First-principles data

monoclinic HfO₂ [P2₁/c], point defect Bᵢ, net spin 0 μB at charge +1 and 1 μB at charge 0
functional: HSE06
remark: one charge is never the lowest (negative U); the host also self-traps holes; such values missed their lab check
luminescence band width at 0 K for capture of a hole by the defect with charge 0: 0.63 eV